DFT results

crystal & space group & case & functional & result \\
\hline
CaLaCo2N2 & P-4m2 & - & r2SCAN meta-GGA & B0 118 GPa \\
CrTe & P4/nmm & - & r2SCAN+rVV10 & ρ_calc 5.17 g cm⁻³; cohesive energy per atom 3.26 eV/atom; N(EF) 0.604 per eV per atom \\
Co2 La2 S5 & R-3m & - & r2SCAN+rVV10 & formation energy from the elements -1.4 eV/atom \\
chalcopyrite CuAlSe2 & - & vacant Se site (VSe) & the study of a defect (r2SCAN+rVV10, against HSE06's band edges) & defect formation energy E_f (EF at midgap, most favorable chemical potentials) 2.40 eV \\
C4 Cr1 Nb4 & I4/m & (100) slab, no spin & GGA-PBEsol & surface energy γ 2.7 J/m^2 \\
Al3 Cu1 O6 & R-3 & - & r2SCAN meta-GGA & formation energy from the elements -2.6 eV/atom \\
Cr7 N1 & P4/mmm & - & r2SCAN meta-GGA & volume 13 Å³ per atom \\
Co1 Cr1 Er1 Si2 & P4/mmm & - & r2SCAN meta-GGA & ρ_calc 7.25 g cm⁻³; decomposition energy (negative if stable) 8 meV atom⁻¹; N(EF) 0.38 per eV per atom \\
B1 Mn1 O4 Pb1 & Pnma & - & r2SCAN+U+rVV10 & ρ_calc 6.58 g cm⁻³ \\
Hf3 Mn2 Mo1 N3 & Cmme & - & GGA-PBEsol & total magnetic moment per atom 0.0 μB per atom \\
Ba1 Te4 Y2 & C2/m & - & r2SCAN+rVV10 & ρ_calc 5.05 g cm⁻³; decomposition energy (negative if stable) 49 meV atom⁻¹; cohesive energy per atom 4.79 eV/atom \\
Fe4 Nb2 Si1 Zr1 & R3m & - & GGA-PBEsol & total magnetic moment per atom 0.0 μB per atom \\
Bi1 Sc3 Te6 & P21/m & - & r2SCAN+rVV10 & formation energy from the elements -1.1 eV/atom \\
O5 Sr2 Te1 & Pnma & - & r2SCAN meta-GGA & volume 15 Å³ per atom \\
Be1 Si1 Th2 & Pmmm & - & r2SCAN meta-GGA & volume 23 Å³ per atom \\
O4 Pd1 Sc2 & P21/c & - & r2SCAN meta-GGA & volume 12 Å³ per atom \\
Fe3 La3 V4 & P4/nmm & - & r2SCAN meta-GGA & ρ_calc 6.19 g cm⁻³; decomposition energy (negative if stable) 69 meV atom⁻¹; cohesive energy per atom 4.45 eV/atom; N(EF) 0.88 per eV per atom \\
Co2 O5 Sb2 & Pbam & - & r2SCAN+U+rVV10 & formation energy from the elements -1.3 eV/atom \\
Cu1 Mn2 O5 Sr1 & P21/m & - & r2SCAN+U & formation energy from the elements -2.0 eV/atom \\
Ni3Ga2Sb4 & I4/mmm & - & r2SCAN+rVV10 & formation energy from the elements 0.2 eV/atom \\
ScVAsSe2 & R3m & - & r2SCAN+rVV10 & ρ_calc 5.19 g cm⁻³; decomposition energy (negative if stable) 233 meV atom⁻¹; cohesive energy per atom 4.63 eV/atom; N(EF) 0.31 per eV per atom \\
ordered Mg0.5Cd0.5O & R-3m & - & r2SCAN meta-GGA & B0 154 GPa \\
C2 Ca1 O6 Sn1 & P21/c & - & r2SCAN meta-GGA & decomposition energy (negative if stable) 85 meV atom⁻¹ \\
Fe2 Mg1 Mo2 Ni1 O8 & C2/m & - & r2SCAN+U & E(trial's own order) − E(lowest order found, collinear or not) 10.4 meV per magnetic atom; energy lowering due to spin noncollinearity with the structure frozen 3.4 meV per magnetic atom; ∠(Si, Sj) for the closest spins that are neither parallel nor antiparallel 53 degrees; stabilisation energy of non-collinear magnetic order with respect to the lowest-energy collinear order 10.4 meV per magnetic atom; energy gain of noncoplanar order over the lowest coplanar or collinear state 0.0 meV per magnetic atom; EFM − E_min (minimum over collinear and non-collinear orders) 224 meV per magnetic atom \\